Simulation summary

## (100) CS₃Sc₄ surface (I4/mmm), d_slab = 5.0 Å
SevenNet-l3i5 (machine-learned potential) results
surface energy γ: 0.49 J m⁻²